Calculated properties

ordered Cd₀.₅Hg₀.₅Se (space group P3m1) by HSE → calculated energy band gap 0.55 eV